Calculated properties

1. Ni5Si4 in P21/m, (10-1) surface, no spin: r2SCAN γ_surf 1.88 J/m2
2. Yb3SiO in Pnma, (101) surface: r2SCAN+rVV10 γ_surf 1.14 J/m2
3. (10-11) Ta8Nb4N11 surface in R-3m: r2SCAN γ_surf 2.88 J/m2
4. (0001) Ta3IrAl2 surface in P6/mmm: r2SCAN γ_surf 2.53 J/m2
5. (114) NaCu2SbS4 surface in I-4: r2SCAN+rVV10 (remark: may be polar) γ_surf 0.48 J/m2
6. (121) fergusonite yttrium niobate surface: LDA γ_surf 1.32 J/m2
7. (001) La2SnSb2Se3 surface in P4/nmm: PBEsol γ_surf 0.15 J/m2
8. (20-1) Pd2ZnSi surface in P21: r2SCAN γ_surf 1.32 J/m2